First-principles data

r2SCAN run on orthorhombic Sc2PtGa3 (Fmmm) finished: Sc 3d orbital occupancy per atom = 1.8, occupied Sc 3d band centre relative to EF = -2.30 eV, Pt 5d orbital occupancy per atom = 8.9, occupied Pt 5d band centre relative to EF = -3.82 eV, Ga 4s orbital occupancy per atom = 1.1, occupied Ga 4s band centre relative to EF = -7.22 eV
r2SCAN run on tetragonal LaCo2Al9 (I41/amd) finished: Al 3p orbital occupancy per atom = 2.2, occupied Al 3p band centre relative to EF = -4.17 eV
r²SCAN+rVV10 run on C12H16FeN6O2S2 (P-1) finished: N 2p orbital occupancy per atom = 3.4, VBM-referenced center of mass of the occupied N 2p partial DOS = -5.29 eV, H 1s orbital occupancy per atom = 0.5, VBM-referenced center of mass of the occupied H 1s partial DOS = -6.87 eV, S 3p orbital occupancy per atom = 4.3, VBM-referenced center of mass of the occupied S 3p partial DOS = -2.82 eV
r²SCAN+rVV10 run on orthorhombic KTl2NbS4 (Pmn21) finished: S 3p orbital occupancy per atom = 4.6, VBM-referenced center of mass of the occupied S 3p partial DOS = -1.93 eV
r2SCAN run on tetragonal NaRu2P2 (I4/mmm) finished: Ru 4d orbital occupancy per atom = 7.5, occupied Ru 4d band centre relative to EF = -2.97 eV, P 3p orbital occupancy per atom = 3.4, occupied P 3p band centre relative to EF = -4.96 eV
r2SCAN run on tetragonal NdCrAsO (P4/nmm) finished: As 4p orbital occupancy per atom = 4.0, occupied As 4p band centre relative to EF = -2.96 eV, O 2p orbital occupancy per atom = 4.8, occupied O 2p band centre relative to EF = -3.80 eV
r2SCAN run on ZrNbAg (P4/nmm) finished: Zr 4d orbital occupancy per atom = 3.1, occupied Zr 4d band centre relative to EF = -1.71 eV, Nb 4d orbital occupancy per atom = 4.3, occupied Nb 4d band centre relative to EF = -1.57 eV, Ag 4d orbital occupancy per atom = 9.7, occupied Ag 4d band centre relative to EF = -5.35 eV
r2SCAN run on orthorhombic CsLiCdP2O7 (Pmc21) finished: Cs 5p orbital occupancy per atom = 6.0, VBM-referenced center of mass of the occupied Cs 5p partial DOS = -5.82 eV, Cd 4d orbital occupancy per atom = 9.9, VBM-referenced center of mass of the occupied Cd 4d partial DOS = -6.10 eV, P 3p orbital occupancy per atom = 1.1, VBM-referenced center of mass of the occupied P 3p partial DOS = -4.92 eV
r²SCAN+U run on orthorhombic CaLaFeO4 (C2221) finished: O 2p orbital occupancy per atom = 5.1, VBM-referenced center of mass of the occupied O 2p partial DOS = -2.54 eV
r2SCAN run on tetragonal ZrCu4Ge2 (P42/mnm) finished: Zr 4d orbital occupancy per atom = 3.2, occupied Zr 4d band centre relative to EF = -2.38 eV, Cu 3d orbital occupancy per atom = 9.7, occupied Cu 3d band centre relative to EF = -3.57 eV, Ge 4s orbital occupancy per atom = 1.4, occupied Ge 4s band centre relative to EF = -9.62 eV
r2SCAN run on cubic EuTiO3 finished: O 2p orbital occupancy per atom = 4.9, occupied O 2p band centre relative to EF = -5.00 eV
r²SCAN+rVV10 run on triclinic C12H12F12 (P-1) finished: C 2p orbital occupancy per atom = 2.5, VBM-referenced center of mass of the occupied C 2p partial DOS = -4.11 eV, H 1s orbital occupancy per atom = 0.7, VBM-referenced center of mass of the occupied H 1s partial DOS = -3.40 eV, F 2p orbital occupancy per atom = 5.3, VBM-referenced center of mass of the occupied F 2p partial DOS = -4.53 eV
r2SCAN run on orthorhombic YMgGaSn (Pmmm) finished: Sn 5s orbital occupancy per atom = 1.4, occupied Sn 5s band centre relative to EF = -7.66 eV, Sn 5p orbital occupancy per atom = 3.0, occupied Sn 5p band centre relative to EF = -2.80 eV
r²SCAN+rVV10 run on orthorhombic ZnRu(NH3)4(NO)(OH)Cl4 (Cmc21) finished: N 2p orbital occupancy per atom = 3.9, VBM-referenced center of mass of the occupied N 2p partial DOS = -5.78 eV, H 1s orbital occupancy per atom = 0.4, VBM-referenced center of mass of the occupied H 1s partial DOS = -6.55 eV, Cl 3p orbital occupancy per atom = 5.7, VBM-referenced center of mass of the occupied Cl 3p partial DOS = -1.45 eV
r2SCAN run on monoclinic NiPtSb (P21/m) finished: Sb 5p orbital occupancy per atom = 3.4, occupied Sb 5p band centre relative to EF = -5.10 eV
r2SCAN run on Rb2SnTe3O12 (R-3m) finished: Te 5s orbital occupancy per atom = 0.7, VBM-referenced center of mass of the occupied Te 5s partial DOS = -9.84 eV, Te 5p orbital occupancy per atom = 1.3, VBM-referenced center of mass of the occupied Te 5p partial DOS = -5.69 eV, O 2p orbital occupancy per atom = 5.0, VBM-referenced center of mass of the occupied O 2p partial DOS = -2.30 eV
r2SCAN run on cubic V2RuGa (F-43m) finished: V 3d orbital occupancy per atom = 3.9, occupied V 3d band centre relative to EF = -2.00 eV, Ru 4d orbital occupancy per atom = 7.4, occupied Ru 4d band centre relative to EF = -2.84 eV, Ga 4s orbital occupancy per atom = 1.2, occupied Ga 4s band centre relative to EF = -7.63 eV
r2SCAN run on cubic YPdAgAu (F-43m) finished: Au 5d orbital occupancy per atom = 9.6, occupied Au 5d band centre relative to EF = -4.91 eV
r2SCAN run on rhombohedral BaRhIrCu (R3m) finished: Ba 5p orbital occupancy per atom = 6.0, occupied Ba 5p band centre relative to EF = -13.61 eV, Rh 4d orbital occupancy per atom = 8.4, occupied Rh 4d band centre relative to EF = -2.80 eV, Ir 5d orbital occupancy per atom = 8.1, occupied Ir 5d band centre relative to EF = -2.67 eV
r2SCAN run on tetragonal Y3Ag2 (I4/mmm) finished: Y 4d orbital occupancy per atom = 2.1, occupied Y 4d band centre relative to EF = -1.47 eV, Ag 4d orbital occupancy per atom = 9.7, occupied Ag 4d band centre relative to EF = -5.21 eV
r²SCAN+U+rVV10 run on monoclinic CoU2F10·8H2O (P21/c) finished: Co 3d orbital occupancy per atom = 7.2, VBM-referenced center of mass of the occupied Co 3d partial DOS = -3.10 eV, U 6d orbital occupancy per atom = 1.1, VBM-referenced center of mass of the occupied U 6d partial DOS = -6.21 eV, U 5f orbital occupancy per atom = 2.6, VBM-referenced center of mass of the occupied U 5f partial DOS = -1.06 eV
r2SCAN run on TiFeZn (I4mm) finished: Ti 3d orbital occupancy per atom = 3.1, occupied Ti 3d band centre relative to EF = -1.74 eV, Fe 3d orbital occupancy per atom = 6.9, occupied Fe 3d band centre relative to EF = -2.29 eV, Zn 3d orbital occupancy per atom = 9.9, occupied Zn 3d band centre relative to EF = -7.32 eV
r2SCAN run on rhombohedral ordered Hf0.375Zr0.5Ti0.125N (R-3m) finished: N 2p orbital occupancy per atom = 4.2, occupied N 2p band centre relative to EF = -5.52 eV
r2SCAN run on orthorhombic LaAl3 (Cmcm) finished: La 5d orbital occupancy per atom = 2.3, occupied La 5d band centre relative to EF = -2.12 eV, La 4f orbital occupancy per atom = 0.1, occupied La 4f band centre relative to EF = -1.70 eV, Al 3p orbital occupancy per atom = 2.1, occupied Al 3p band centre relative to EF = -3.01 eV